Simulation summary

PET-OMAD-S (machine-learned potential) predicts that Ti4C2SbP (P-6m2) has an E_f of -0.98 eV atom⁻¹.
DFT-PBEsol predicts that BaLa2Ag3 (#123) has a compression modulus of 45 GPa.